Formula	Case	Functional	Remark	Thermochemical onset at 0 K [eV]
gas-phase dissociative ionization e⁻ + Pd(hfac) → Pd⁺ + hfac + 2 e⁻	hfac: hexafluoroacetylacetonato	ωB97M-V//ωB97X-D3(BJ)	not checked against measurements	11.07
gas-phase dissociative electron attachment e⁻ + Hf(NMe2)2(OEt) → Hf(NMe2)(OEt) + NMe2⁻	-	ωB97M-V//ωB97X-D3(BJ)	not checked against measurements	3.16
the gas-phase dissociative ionization e⁻ + ZnEtCl → ZnCl + C2H5⁺ + 2 e⁻	-	PBE0-D3(BJ)//ωB97X-D3(BJ)	not checked against measurements	10.98
gas-phase DEA reaction RuCl2(OH) + e⁻ → RuCl(OH) + Cl⁻	-	B2GP-PLYP-D3(BJ)//ωB97X-D3(BJ)	not checked against measurements; a ground state's spin is unsure	-0.90
the gas-phase ion-pair formation e⁻ + TiCl3(NH2) → TiCl2(NH2)⁺ + Cl⁻ + e⁻	-	CCSD(T)//ωB97X-D3(BJ)	not checked against measurements; some of this molecule's thresholds have a large triples correction	8.58
gas-phase dissociative ionization e⁻ + ZnEt(SMe) → ZnEt⁺ + SMe + 2 e⁻	-	r²SCAN-D4//ωB97X-D3(BJ)	not checked against measurements	10.32
the gas-phase ion-pair formation e⁻ + BH(OtBu) → BH⁻ + OtBu⁺ (rearranged) + e⁻	-	B2GP-PLYP-D3(BJ)//ωB97X-D3(BJ)	not checked against measurements	10.96
gas-phase dissociative electron attachment e⁻ + MeNHNH2 → NHMe + NH2⁻	parent molecule: methylhydrazine	ωB97M-V//ωB97X-D3(BJ)	not checked against measurements	2.04
electron-impact fragmentation of Si(CF3)Cl2 gas into the positive ion SiCl2⁺ and the negative ion CF3⁻	-	B2GP-PLYP-D3(BJ)//ωB97X-D3(BJ)	not checked against measurements	9.53
dissociative electron capture by CrI to give Cr + I⁻ in the gas phase	-	CCSD(T)//ωB97X-D3(BJ)	not checked against measurements	-0.29
the gas-phase dissociative electron attachment e⁻ + SiEt → Si + C2H5⁻	-	ωB97M-V//ωB97X-D3(BJ)	not checked against measurements	3.08
gas-phase ion-pair formation e⁻ + CrCp2 → CrCp⁺ + Cp⁻ + e⁻	-	PBE0-D3(BJ)//ωB97X-D3(BJ)	not checked against measurements	8.23
e + SbOF3 → O + SbF3+ + 2e (dissociative ionization, gas phase)	-	ωB97M-V//ωB97X-D3(BJ)	not checked against measurements	13.77
gas-phase dipolar dissociation e⁻ + WOF4(AsH3) → WOF4⁻ + AsH3⁺ + e⁻	-	r²SCAN-D4//ωB97X-D3(BJ)	not checked against measurements	8.00
gas-phase dissociative ionization e⁻ + Te(iPr) → Te + iPr⁺ + 2 e⁻	-	r²SCAN-D4//ωB97X-D3(BJ)	not checked against measurements; a structure keeps a stray imaginary mode	9.33
gas-phase dissociative ionization e⁻ + HtBu-amd → (CH3)3CNHC(CH2)NC(CH3)3 + H⁺ + 2 e⁻	parent molecule: N,N'-di-tert-butylacetamidine	r²SCAN-D4//ωB97X-D3(BJ)	-	17.45
gas-phase ion-pair formation e⁻ + SiF(OMe) → Si(OMe)⁺ + F⁻ + e⁻	-	B2GP-PLYP-D3(BJ)//ωB97X-D3(BJ)	not checked against measurements	9.25
dissociative (e,2e) reaction of gas-phase RhF2Cl leading to neutral RhFCl and the F⁺ ion	-	r²SCAN-D4//ωB97X-D3(BJ)	not checked against measurements	20.94
gas-phase dissociative electron attachment e⁻ + TiCp(OH) → Ti(OH) + Cp⁻	-	PBE0-D3(BJ)//ωB97X-D3(BJ)	not checked against measurements; a ground state's spin is unsure	2.71
gas-phase dissociative electron attachment e⁻ + TiCp(OH)2 → Ti(OH)2 + Cp⁻	-	ωB97M-V//ωB97X-D3(BJ)	not checked against measurements	2.22
gas-phase dissociative ionization e⁻ + MoO2Cl(OMe) → MoO2Cl⁺ + OCH3 + 2 e⁻	-	B2GP-PLYP-D3(BJ)//ωB97X-D3(BJ)	not checked against measurements	13.42
the gas-phase dissociative electron attachment e⁻ + MoOBr3 → MoBr3 + O⁻	-	ωB97M-V//ωB97X-D3(BJ)	not checked against measurements; unsure, as CCSD(T) disagrees	4.38
gas-phase dissociative ionization e⁻ + LaCl3(NCMe) → LaCl3⁺ + MeCN + 2 e⁻	NCMe: acetonitrile	PBE0-D3(BJ)//ωB97X-D3(BJ)	not checked against measurements	11.08
the gas-phase dissociative electron attachment e⁻ + MnI(CO)4 → MnI(CO)3⁻ + CO	-	r²SCAN-D4//ωB97X-D3(BJ)	not checked against measurements; the double hybrid and the other functionals disagree	-1.07